- amorphous SiO2 with an areal OH density of 4.1 groups/nm², reaction O-H* + SiHCl3 → O-SiHCl2* + HCl (first ligand exchange), 1.45 nm² cell: r²SCAN+rVV10 (remark: not checked against measurements; one patch of a glass that a learned potential made) adsorption energy before reaction (negative if bound) -0.63 eV, energy of the separated products relative to the separated reactants -0.26 eV, energy of reaction from isolated reactants to isolated products, at the best site identified -0.56 eV, reaction energy from separated reactants to adsorbed products, before desorption -0.65 eV, desorption energy of the volatile product 0.39 eV
- amorphous phase of InGaZnO4 (3 K/ps quench), O atom (neighbours Zn at 2.03 Å (which has 4 O), Ga at 2.04 Å (5 O), In at 2.13 Å (4 O), Ga at 2.30 Å (4 O); 2.44 Å from the defect) at an O vacancy (charge +1; the missing O was bonded to 1 Ga and 2 Zn; nearest metals Ga at 1.5 Å, Zn at 2.0 Å, Zn at 2.0 Å, Ga at 2.9 Å and Ga at 3.0 Å): r2SCAN meta-GGA (remark: a learned potential made the glass; this form is never the stable one in HSE06) integrated s spin density within the atom's PAW sphere 0.009 electrons, α minus β p-electron population in the atom's PAW sphere 0.058 electrons